First-principles data

hcp Ru in P63/mmc, dilute Ga solute by DFT-r2SCAN (remark: it replaces Ru) => ΔH_sol (elemental solute reference) -0.05 eV, ΔH_sol at saturation 0.61 eV, solute misfit volume 0.9 Å³ per solute atom, E_bind of the solute with its most strongly bound neighboring vacancy 0.33 eV
HfSiO4 in #141, Mo_Si by DFT-HSE06 => ZPL position for hole capture by a center of charge 0 3.64 eV, relaxation energy E_rel (hole capture, initial charge 0) 1.06 eV, average phonon energy ⟨ħω⟩ for hole trapping at a defect of charge 0 88 meV, lower bound on the HR factor for hole capture at charge 0 12.2, classical barrier height Eb for nonradiative h⁺ capture at q = 0 1.56 eV, photoluminescence peak energy for radiative recombination of a valence-band hole with the defect in charge state 0 2.57 eV
CaF2 in Fm-3m, Y on Ca's site next to interstitial H by DFT-r2SCAN (remark: the host may rearrange around Y_Ca–H_i(-2); the host may rearrange around Y_Ca(-1)) => pairing energy (energy cost of separating the pair) for Y_Ca[-] + H_i[-] ⇌ (Y_Ca-H_i)[2-] -0.03 eV
SnIn2Se(101) surface in #122, top layer a half-occupied layer of In, then Se, In and Se and, on the other side, top layer a half-occupied layer of In, then Sn, In and Sn by r2SCAN+rVV10 => mean surface excess energy per unit area 0.58 J m-2, mean tensile surface stress averaged over in-plane directions 0.7 N/m